First-principles data

A Ga atom (bonded to 5 O at 1.91 to 2.14 Å) in InGaZnO4 quenched into the amorphous state at 3 K ps⁻¹ (quenched structure 3, no defects) was studied in LAK on r2SCAN geometries (remark: such values missed their lab check; a learned potential made the glass), where its NQCC C_Q for Ga-71 equals -20.2 MHz.